Formula & System & Functional & Remark & Average ΔE of reaction over the coverage range from zero to the present coverage [eV] \\
\hline
(11-20) face of 4H-SiC, initially bare, after uptake of 7.5 S per square nanometre & reaction H2S(g) → S(surface) + H2(g), surface unit cell of 1.07 nm² & r2SCAN+rVV10 & this method missed its lab check on metals & -1.37 \\
Cl-passivated Ge(111) slab, one Cl per top Ge atom, with 4.8 Cl per square nanometre adsorbed on it & reaction Cl(g) → Cl(surface), surface unit cell of 1.25 nm² & HSE06//r2SCAN+rVV10 & r2SCAN+rVV10 missed its lab check on metals; a rebuilt layer, which a real surface needn't reach & -2.18 \\
initially clean Rh(111) after adsorption of 8.0 F atoms per nm² & reaction F(g) → F(surface), surface unit cell of 0.75 nm² & RPBE//r2SCAN+rVV10 & r2SCAN+rVV10 missed its lab check; r2SCAN+rVV10's magnetism here may be an artefact & -3.08 \\
initially clean Ag(111) after adsorption of 13.9 F atoms per nm² & reaction HF(g) → F(surface) + 1/2 H2(g), surface unit cell of 0.86 nm² & RPBE//r2SCAN+rVV10 & r2SCAN+rVV10 missed its lab check; a rebuilt layer, which a real surface needn't reach & 0.74 \\